PBEsol+DMFT run on intermetallic Ru2PtAl3 in Cmmm, #65, at 4.5 GPa finished: largest long-lived d-shell local moment in the paramagnetic state = 0.000 μB, largest instantaneous d-shell magnetic moment = 1.347 μB, quasiparticle mass renormalisation = 1.083
Tersoff (force field) run on wurtzite ZnO in P63mc, +1.5% shear strain between [1-100] and [11-20] finished: lowest Γ-point phonon frequency excluding acoustic modes (imaginary reported as negative) = 115.7 cm-1
r²SCAN run on Hf2ZrIr6Pt3 in C2/m, +1.5% biaxial strain in the (001) plane, other dimensions held (remark: without LO-TO splitting) finished: highest phonon wavenumber at q = 0 (without LO–TO splitting) = 205 cm-1
HSE run on potassium bismuth zirconium oxide KBiZr2O6 in P4mm, #99 (remark: without LO-TO splitting) finished: highest phonon wavenumber at q = 0 (without LO–TO splitting) = 776 cm-1
r²SCAN run on BiSbGeO5 in Cm, #8, +2.4% uniaxial strain along [001] (remark: without LO-TO splitting) finished: highest phonon wavenumber at q = 0 (without LO–TO splitting) = 895 cm-1
SevenNet-l3i5 (machine-learned potential) run on ordered Ag2Sn0.75Ge0.25 in P1, #1 finished: VRH shear modulus G = 6.58 GPa, VRH Young's modulus = 19.16 GPa, highest Γ-point phonon frequency of the simulation cell = 115.4 cm-1, energy of mixing ΔE_mix (reference states: Ag2Sn and Ag2Ge, both in space group C2/m) = 0.118 meV per atom, ν_VRH = 0.455, longitudinal wave velocity of the polycrystalline aggregate = 2.993 km s⁻¹
mBEEF run on AuGaSnS4 in I-4 finished: V/N = 24.2 A^3/atom
GGA-PBEsol run on magnesium platinum gallium silicide Mg4Pt2GaSi in P-6m2, #187 finished: bulk modulus B = 102 GPa
GGA-PBEsol run on InGaNAs in Pmn21, #31 finished: VRH shear modulus G = 43.25 GPa, VRH Young's modulus = 112.4 GPa, ν_VRH = 0.300, HV (empirical estimate) = 6.530 GPa, longitudinal wave velocity of the polycrystalline aggregate = 4.978 km s⁻¹, polycrystalline transverse sound velocity = 2.661 km s⁻¹
MACE-MPA-0 (machine-learned potential) run on intermetallic CoPdAg2In in P3m1, #156, +2.4% biaxial strain in the (0001) plane, other dimensions held finished: lowest Γ-point phonon frequency excluding acoustic modes (imaginary reported as negative) = 66.46 cm-1
HSE06+BSE run on N2H8AtCl in F-43m, at 1.5 GPa finished: 589 nm refractive index with excitonic contributions included = 1.989
M08-SO run on barium silver sulfide BaAg2S2 in P-3m1, #164 finished: theoretical minimum direct band gap = 3.707 eV